Calculated properties

Hf6PtZn5 in Immm; DFT (r2SCAN); nearest-neighbour bond length d(Hf–Zn): 2.81 Å; nearest-neighbour bond length d(Hf–Pt): 2.85 Å
Sc4SiAsSe2 in P2/m, monoclinic; DFT (r2SCAN); volume: 21 Å³/atom
HfNi7As2 in I4/mmm, tetragonal; DFT (r2SCAN); interband ε2 at 3 eV: 13; interband ε2 at 5 eV: 7.1
Rb4KMg3F12 in Im-3m, cubic; DFT (r2SCAN); magnetic moment: 0.1 μB per atom
Ag2CuF4 in I4/mmm, tetragonal; r2SCAN+U; avg. Bader vol. (Ag): 19.5 Å^3; avg. Bader vol. (Cu): 8.1 Å^3; avg. Bader vol. (F): 12.4 Å^3
BaRhZnGa in R3m, rhombohedral; DFT (r2SCAN); volume: 24 Å³/atom
Li3Sc3TiSe8 in R-3m, rhombohedral; r2SCAN + spin-orbit coupling; valence-band split-off energy: 0.43 eV; valence-band spin splitting: 0.00 meV; valence-band spin-splitting coefficient α: 0.00 eV Å; spin splitting of the conduction band: 0.00 meV; conduction-band spin-splitting constant α: 0.00 eV Å
Hf6Ir7Al16 in Fm-3m, cubic; DFT (r2SCAN); density of states at the Fermi level with spin-orbit coupling: 0.51 per eV per atom; cohesive energy with SOC: 5.67 eV per atom
LiBaMnO3 in Cmcm; r2SCAN+U; electron effective mass: 1.80 m_0
Ni2O(PO4) in Pnma, orthorhombic; r2SCAN+U; magnetic moment: 0.4 μB per atom
Cs3Y2BiSe6 in C2/m, monoclinic; r2SCAN+rVV10; Se 4p electron count per atom (filled states): 4.9; occupied Se 4p band center relative to the valence band maximum: -1.41 eV
HfNb3Cr8 in P3m1, trigonal; DFT (r2SCAN); total spin moment M_spin with spin–orbit coupling (SOC): 0.16 μB per formula unit
Y6NiI10 in P-1; r2SCAN+rVV10; stiffness coefficient c24: -1.4 GPa; stiffness coefficient c25: -1.3 GPa; stiffness coefficient c26: -4.6 GPa; stiffness coefficient c34: -5.4 GPa; stiffness coefficient c35: -3.1 GPa; stiffness coefficient c36: 0.0 GPa
Cu5Au7Sn in Imm2, orthorhombic; DFT (r2SCAN); σ_abs/V for a small spherical nanoparticle in water at λ = 400–700 nm: 19 μm²/μm³; σ_abs/V for a small spherical nanoparticle in water at λ = 700–1350 nm: 2.7 μm²/μm³
RbCaZrF7 in Cmcm, orthorhombic; r2SCAN + spin-orbit coupling; band gap Eg including spin-orbit coupling (r2SCAN): 6.86 eV
SrSn2Se4 in Cmcm, orthorhombic; r2SCAN+rVV10; optical reflectivity R at 450 nm: 38 %; optical reflectivity R at 550 nm: 32 %; optical reflectivity R at 633 nm: 32 %; optical reflectivity R at 650 nm: 31 %
Cu7Al3 in C2/m, monoclinic; DFT (r2SCAN); interband ε2 at 3 eV: 12; interband ε2 at 5 eV: 6.8
Sr2Rh2Zn in Immm, orthorhombic; DFT (r2SCAN); N(EF): 0.41 per eV per atom
C8H16Br2S2Se in C2/c, monoclinic; r2SCAN+rVV10; ΔE(VB1–VB2): 0.00 eV
La8Ir5Cu in I-4; DFT (r2SCAN); Drude plasma energy ħΩ_p: 1.39 eV; Fermi-surface rms average of vF: 3.48 ×10⁵ m/s; resistivity–mean free path product (ρλ): 98.5 ×10⁻¹⁶ Ω m²; smallest intraband plasma frequency: 1.24 eV; ħω_p (max): 1.46 eV; figure of merit ρλ along the optimal transport axis: 90.4 ×10⁻¹⁶ Ω m²
BiScO3 in R3c, rhombohedral; DFT (r2SCAN); shear modulus: 42.5 GPa; Young modulus: 109 GPa; Poisson's ratio ν: 0.28; density: 7.27 g/cc; inverse volume compressibility: 80.7 GPa; A^U: 1.4
CoRh5Ir6 in Immm; DFT (r2SCAN); density of states at the Fermi level with spin-orbit coupling: 1.04 per eV per atom; cohesive energy with SOC: 5.78 eV per atom
C8H8Cl2N4Pd in P-1; r2SCAN+rVV10; ΔE(VB1–VB2): 0.05 eV
TiV3Zn2C2 in P3m1, trigonal; DFT (r2SCAN); avg. Bader vol. (Ti): 9.8 Å^3; avg. Bader vol. (V): 9.9 Å^3; avg. Bader vol. (Zn): 18.1 Å^3; avg. Bader vol. (C): 11.1 Å^3